At the LAK level, Ni₂AuIn [#123] (under biaxial strain of +1.5% in the (100) plane) shows an electronic density of states near the Fermi level (within about 0.2 eV) of 0.319 states/eV per atom and a mean carrier speed at the Fermi energy of 3.780 10⁵ m/s.

At the DFT-PBEsol level, IrCo₄Al₂ [#160] (in the unit cell of IrCo₄Ni₂) shows an electronic density of states near the Fermi level (within about 0.2 eV) of 0.985 states/eV per atom, a spin polarization around the Fermi energy of -31.92 % and a highest spin magnetic moment among all atomic sites of 1.501 μB.

At the MVS level, NiPd₂Fe [#123] (under biaxial strain of +2% in the (001) plane) shows an electronic density of states near the Fermi level (within about 0.2 eV) of 0.600 states/eV per atom, a mean carrier speed at the Fermi energy of 3.505 10⁵ m/s, a spin polarization around the Fermi energy of -62.24 % and a highest spin magnetic moment among all atomic sites of 3.433 μB.

According to DFT-HSE06, Pt₄Ag₃Sn [#139] (remark: doubtful: the k-mesh, or the interpolation on it, may be too coarse) has an electronic density of states near the Fermi level (within about 0.2 eV) of 0.308 states/eV per atom.

At the DFT (LDA) level, Sc2MnCuSn4 [Amm2] (on the lattice of Sc2MnCuGa4) shows an electronic density of states near the Fermi level (within about 0.2 eV) of 0.451 states/eV per atom.

At the DFT-PBEsol level, Ni₆AlTe₂ [#107] (ε = +3% along [001], all other strain components zero) shows an electronic density of states near the Fermi level (within about 0.2 eV) of 0.619 states/eV per atom, an E(ε) − E(0) of 5.951 meV/atom and an applied uniaxial stress (σ > 0 for tension) of 4.595 GPa.

At the DFT-r2SCAN level, CrB-type niobium monoboride (+2.25% biaxial strain in (001), no Poisson relaxation) shows an electronic density of states near the Fermi level (within about 0.2 eV) of 0.250 states/eV per atom, a mean carrier speed at the Fermi energy of 5.786 10⁵ m/s, an E(ε) − E(0) of 22.00 meV/atom and an average in-plane normal stress (+ tensile, − compressive) of 13.12 GPa.

At the HSE03 level, RuNiCo₄ [#12] shows an electronic density of states near the Fermi level (within about 0.2 eV) of 0.337 states/eV per atom, a spin polarization around the Fermi energy of -39.00 % and a highest spin magnetic moment among all atomic sites of 2.133 μB.